DFT results

PBEsol gives LiSnP (P63mc, No. 186) a V/N of 19.7 Å^3/atom. r2SCAN predicts that WIrTiAl (F-43m) has a V/N of 15.1 Å^3/atom.